DFT results

- Pb10TeSSe8 (P-1): MS0 (remark: doubtful: it includes the strain energy of another functional's geometry) heat of formation -0.5 eV/atom
- aragonite (CaCO3), (001)-oriented surface, 4.0 Å thick layer: MS-PBEl electron affinity χ 1.0 eV
- La2NiTiO6 (P21/c), (010) surface, 8.3 Å film: WC electron affinity χ 4.2 eV
- orthorhombic LaCuS2 (Pnma): DFT-HSE06 a 14.40 angstrom, cell length b 4.146 angstrom, cell length c 6.331 angstrom, ρ_calc 4.684 g/cm³, average nearest-neighbor distance ⟨dNN⟩ 2.452 angstrom, minimum interatomic distance 2.318 angstrom; vs observed: LaCuS2 (monoclinic, P21/c): density = 5.29 g/cm³ (single crystal, directly measured density)